Computed values

Hf₂(CN₂)N₂ (P-3m1) was studied in DFT (r2SCAN), where its electron–LO-phonon coupling constant α_e equals 1.65, its polaronic binding energy of a conduction electron equals 111 meV, its polaron-renormalized electron effective mass equals 1.3 mₑ, its hole Fröhlich parameter α_h equals 2.27, its polaron binding energy E_p (holes) equals 148 meV and its effective mass of the hole polaron equals 2.3 mₑ.